- Ti<sub>2</sub>NbZn<sub>3</sub>(110) slab in P4/mmm, 6.0 Å film: r²SCAN+D3(BJ) density of states within about 0.2 eV of the Fermi level 1.203 states/eV per atom
- Ir<sub>2</sub>Sn<sub>3</sub>(010) slab in C2/c, 12.0 Å film: HSEsol density of states within about 0.2 eV of the Fermi level 0.291 states/eV per atom
- YScAu<sub>2</sub>Ga<sub>2</sub>(11-20) slab in P-3m1, 4.4 Å film: DFT (PBEsol) density of states within about 0.2 eV of the Fermi level 0.995 states/eV per atom
- TaOsSb, (110) film, about 13 Å thick (on the ordered crystal's own axes), with Bi for the outermost Sb: DFT (PBEsol) density of states within about 0.2 eV of the Fermi level 0.290 states/eV per atom
- Ni<sub>3</sub>Cu<sub>2</sub>Ga(11-20) slab in P-3m1, 7.9 Å film: HSE06 hybrid DFT density of states within about 0.2 eV of the Fermi level 0.263 states/eV per atom
- ScIrCoIn in F-43m: r²SCAN+SOC density of states within about 0.2 eV of the Fermi level 0.364 states/eV per atom
- LaScP in I4/mmm: DFT (PBEsol) density of states within about 0.2 eV of the Fermi level 1.348 states/eV per atom
- Ti<sub>5</sub>Fe<sub>4</sub>Ga(101) slab in P4/mmm, 5.7 Å film: r²SCAN+rVV10 density of states within about 0.2 eV of the Fermi level 0.836 states/eV per atom